r²SCAN predicts that Pd$_5$ZnSe (P4/mmm, tetragonal) has a stiffness coefficient c$_{11}$ of 207 GPa, a stiffness coefficient c$_{12}$ of 122 GPa, a stiffness coefficient c$_{13}$ of 130 GPa, a stiffness coefficient c$_{33}$ of 189 GPa, a stiffness coefficient c$_{44}$ of 64.9 GPa and a stiffness coefficient c$_{66}$ of 69.4 GPa.